Calculated properties

amorphous HfO2 with 6.7 OH/nm², reaction [C4H9S]* + GaMe3 → Me* + [C4H9S]GaMe2 (GaMe3 = trimethylgallium) at a full inhibitor layer of butanethiol (bound by BuSH + OH* → C4H9S* + H2O; 3.3 per nm²), simulation cell cross-section 1.19 nm²
functional: optB88-vdW//r²SCAN+rVV10
remark: not checked against measurements; one patch of a glass that a learned potential made
ΔE, separated reactants → separated products: 0.89 eV